ordered Mg0.5Zn0.5Sc(110) surface (P4/mmm), 9.4 Å film by DFT (r2SCAN) -> average nearest-neighbor distance 2.902 Å, geometric slab thickness excluding atomic radii 7.105 Å, closest atom–atom distance 2.834 Å
intermetallic MnIr2Co(100) surface (I-4m2), 5.5 Å film by DFT (r2SCAN) -> density of electronic states g(E) within roughly 0.2 eV on either side of the Fermi level 0.878 states/eV per atom, spin polarization near EF 9.12 %, highest spin magnetic moment among all atomic sites 3.941 μB
Cd6 S4 Se1 Te1 (C2) by DFT (r2SCAN) -> crystal density 6.294 g/cc, average nearest-neighbor distance 2.692 Å, cell parameter a 6.875 Å, lattice constant b 11.96 Å, cell length c 6.866 Å, cell angle beta (conventional cell) 109.4 deg
InAl4Sb5 (I-4m2), neutral Al-on-Sb antisite (site 3 of 3), 30-atom cell, from the pure elements by DFT (r2SCAN) -> E_f 2.93 eV